First-principles data

Formula; Space group; Case; Functional; Remark; Surface energy [J/m²]
Fe2CoAl; F-43m; (110) surface, 9.9 Å film; optB88-vdW; doubtful: it includes the strain energy of another functional's geometry; 2.5
cristobalite-type GeO2; P41212; (001) face, 10.8 Å thin film; r2SCAN meta-GGA; -; 1.7
FeRh2Sn; I4/mmm; (100) face, 8.2 Å thin film; SOGGA; doubtful: it includes the strain energy of another functional's geometry; 2.1
Zn5S4Te; I-4; (100) face, 13.0 Å thin film; PBEsol+D3; doubtful: it includes the strain energy of another functional's geometry; 1.2
Fe5PtPdNi3; Amm2; (010) face, 7.2 Å thin film; PET-OMat-S (machine-learned potential); -; 2.3
YCo4Sn6; I-42m; (100) face, 9.9 Å thin film; HSE06 hybrid DFT; doubtful: it includes the strain energy of another functional's geometry; 0.6
CaMgSc2Zn4; R-3m; (10-10) surface, 6.8 Å film; SevenNet-0 (machine-learned potential); -; 1.0
Sc3Zn4Al2; C2/m; (001) face, 7.3 Å thin film; HSE03; doubtful: it includes the strain energy of another functional's geometry; 1.3
TaW2Mo4; Cm; (010) face, 6.3 Å thin film; EAM (force field); -; 2.6
MgC2; P42/mnm; (100) surface, 7.8 Å film; r2SCAN+rVV10; -; 1.3
SrMgSi; Pnma; (100) surface, 15.5 Å film; r2SCAN+rVV10; -; 1.3
MgHg2S3; Imm2; (010) face, 12.3 Å thin film; DFT-LDA; -; 0.4
Zr2TiN; P63/mmc; (10-10) face, 11.0 Å thin film; HSE06 hybrid DFT; doubtful: it includes the strain energy of another functional's geometry; 2.2
Mg4Zr5; I4/mmm; (100) surface, 18.8 Å film; vdW-DF3-opt1; doubtful: it includes the strain energy of another functional's geometry; 1.6
Ag5F4Br; I4/m; (100) surface, 11.7 Å film; r2SCAN meta-GGA; -; 0.4
Mg3HfNi4; P4/mmm; (110) face, 8.7 Å thin film; r2SCAN meta-GGA; -; 1.4
ZrTiO4; I41md; (110) face, 9.4 Å thin film; rigid-ion Morse (force field); -; 2.1
SrRuIrSi2; I-4m2; (100) face, 6.2 Å thin film; DFT-LDA; doubtful: it includes the strain energy of another functional's geometry; 2.0
AgCuF6; R-3; (11-20) face, 7.9 Å thin film; DFT (PBEsol); -; 0.5
CdHg3ZnTe5; R3m; (11-20) face, 9.1 Å thin film; r2SCAN+D3(BJ); doubtful: it includes the strain energy of another functional's geometry; 0.3
AlSb; Cm; (010) face, 4.8 Å thin film; WC; doubtful: it includes the strain energy of another functional's geometry; 0.6
MnFeHfSi2; I-4m2; (100) face, 7.4 Å thin film; DFT (PBEsol); -; 2.6
Y2Ni2Cu3; C2/m; (100) face, 4.4 Å thin film; HISS; doubtful: it includes the strain energy of another functional's geometry; 1.1
LaAg3Sb2; P-3m1; (10-10) face, 16.0 Å thin film; HISS; doubtful: it includes the strain energy of another functional's geometry; 0.8
CsCaI3; R-3c; (10-10) face, 10.0 Å thin film; HSE06 hybrid DFT; -; 0.2
ZrAgAl; P63/mmc; (11-20) face, 4.5 Å thin film; DFT (PBEsol); -; 1.5
PtGaSi; P4/nmm; (101) face, 10.1 Å thin film; HSE06 hybrid DFT; doubtful: it includes the strain energy of another functional's geometry; 1.0
YAgSe2; P-421m; (001) face, 8.6 Å thin film; DFT (PBEsol); -; 0.4
MgSn5; P-62m; (10-10) face, 9.8 Å thin film; BEEF-vdW; doubtful: it includes the strain energy of another functional's geometry; 0.4
Ta6Co7; R-3m; (10-11) surface, 8.2 Å film; EAM (force field); -; 2.4
Cd3HgS2Te2; P3m1; (11-20) surface, 4.4 Å film; r2SCAN meta-GGA; -; 0.2
CaAlSiN3; P21; (100) face, 9.8 Å thin film; PET-OMAD-S (machine-learned potential); -; 1.5